First-principles data

Calculations on La3Pt4Ga2 (No. 12) with r²SCAN yield a shear modulus of 15.4 GPa, a Young's modulus of 43.8 GPa, a Poisson ratio of 0.42, a density of 11.1 g/cm³, a hydrostatic bulk modulus of 86.0 GPa and a universal anisotropy index of 2.1.

With r²SCAN, we obtain for CsK2B4PO10 (No. 2) an electron density of states mass of 0.56 m_e, an effective density of conduction states at 300 K of 1.1e+19 per cm³, a distance to the next conduction band of 0.88 eV, a hole mass of 38 m_e, a hole density of states mass of 18 m_e and an effective density of valence states at 300 K of 2e+21 per cm³.